First-principles data

cubic boron monoarsenide (F-43m), Cl substitutional on As (Cl_As), neutral, 2 unpaired electrons by r²SCAN -> Cl off-centering distance d_off 0.39 angstrom